Calculated properties

DD-PBE0 on HSE06 geometries gives interstitial hydrogen paired with interstitial hydrogen in monoclinic zirconia (P21/c) (charge +1, spin 1/2, about C1 symmetry, nucleus: H with 1 O at 0.98 Å and 1 Zr at 2.39 Å, part of the defect, 2.39 Å from the atom with the most spin) (remark: this charge is never the stable one) an isotropic ¹H hyperfine coupling a of 6.62 MHz, an axial ¹H hyperfine coupling b (A∥ = a + 2b) of 2.25 MHz and a net spin on the atom (in its Voronoi cell) of 0.011 electrons.